Computed values

When Ni_Si in diamond cubic Si (ground-state structure at each charge state q) is calculated with HSE06, the change in formation energy at a hydrostatic volume change of -1.5% (charge +1, Fermi level at the valence band top) is -64 meV, the change in formation energy at a hydrostatic volume change of +1.5% (charge +1, Fermi level at the valence band top) is 58 meV and the change in formation energy at +1% strain under uniaxial stress along [110] in the most favourable orientation (charge +1, Fermi level at the valence band top) is -4 meV.